{"formula": "BaSb2F12 (barium hexafluoroantimonate)", "sg": "P-1", "xc": "the study of doping limits (r2SCAN+rVV10, against HSE06's band edges)", "n-type doping limit below the conduction band minimum [eV]": 1.26}
{"formula": "CaLa2S4 (calcium lanthanum sulfide)", "sg": "I-42d", "xc": "the study of doping limits (r2SCAN+rVV10, against HSE06's band edges)", "n-type doping limit below the conduction band minimum [eV]": -0.01, "p-type Fermi level limit above E_v [eV]": 1.50}